DFT (LDA) gives a neutral gallium-site vacancy (V(Ga)) in SnGaAu4Sb2 [I4/mmm] (32-atom cell) a density of states within about 0.4 eV of the Fermi energy of 0.447 states/eV per atom.